Simulation summary

* BaBF5 in Pmn21: HSE12 lowest photon energy hν with α ≥ 10 μm⁻¹ 11.24 eV, reflectance at 589 nm 3.094 %, refractive index at a wavelength of 589 nm 1.427, k at 589 nm 0.000, refractive index at a wavelength of 193 nm 1.481, k at 193 nm 0.000